Calculated properties

CaLa2Zn [P4/mmm], neutral Ca vacancy, 32-atom cell, from the pure elements
functional: PBEsol
formation enthalpy: 1.3 eV

ZnTi₈Sb₂ [P1̄], neutral zinc antisite on the titanium site (Zn_Ti) (site 1 of 4), 33-atom cell, μ_i = μ_i(pure element)
functional: optB88-vdW
remark: doubtful: it includes the strain energy of another functional's geometry
formation enthalpy: 0.2 eV

In₂RbCsO₂ [Cm], neutral interstitial hydrogen atom (Hᵢ), 36-atom cell, μ_i = μ_i(pure element)
functional: r2SCAN+rVV10
remark: doubtful: it includes the strain energy of another functional's geometry
formation enthalpy: 0.6 eV

Ga₄B₂As₅Sb [P3m1], neutral vacant arsenic site (Vac_As) (site 1 of 5), 36-atom cell, μ_i = μ_i(pure element)
functional: MACE-MPA-0 (machine-learned potential)
formation enthalpy: 1.9 eV

ordered Zr₀.₂₅Ti₀.₇₅O₂ [P4̄m2], neutral vacant titanium site (Vac_Ti) (site 2 of 2), 48-atom cell, μ_i = μ_i(pure element)
functional: HSE06
remark: doubtful: it includes the strain energy of another functional's geometry
formation enthalpy: 18.1 eV

GaZn₃Au₄Sr₂ [P4̄m2], neutral gallium antisite on the gold site (Ga_Au) (site 2 of 3), 30-atom cell, μ_i = μ_i(pure element)
functional: PBEsol
formation enthalpy: 0.3 eV

Zn₃Cd₃S₄Se₂ [P4̄m2], neutral cadmium antisite on the zinc site (Cd_Zn) (next to 2 S and 2 Se), 24-atom cell, μ_i = μ_i(pure element)
functional: PBEsol
formation enthalpy: 0.3 eV

ZnTi₄N₂ [Cmcm], neutral vacant nitrogen site (Vac_N), 42-atom cell, μ_i = μ_i(pure element)
functional: MACE-MPA-0 (machine-learned potential)
formation enthalpy: 4.2 eV